Calculated properties

Crystal  Theory  Remark  log10 k<sub>fwd</sub> (s⁻¹) at 200 °C  log10 k<sub>fwd</sub> (s⁻¹) at 300 °C  log10 k<sub>fwd</sub> (s⁻¹) at 400 °C  log10 of the reverse rate constant in s⁻¹ at 300 °C, per site at unit coverages
the reaction CH3CCH2* → CH2CCH2* + H* on Mo/N-terminated β-Mo2N(001)  harmonic transition-state theory on optB88-vdW//rev-vdW-DF2  the same calculation in rev-vdW-DF2 missed its lab check on barriers  11.3  11.6  11.9  6.9